First-principles data

We ran r2SCAN+rVV10//rev-vdW-DF2 on the dissociation of adsorbed SiI2CH3 into adsorbed SiICH3 and I on the Si/Ti-terminated Ti5Si3(0001) surface (remark: the same calculation in rev-vdW-DF2 missed its lab check; run without spin, with rev-vdW-DF2's change with spin added; the program warned about an electronic state; no saddle was found on the path) and found that its forward barrier on the proposed reaction coordinate, measured from the adsorbed reactant is 0.81 eV.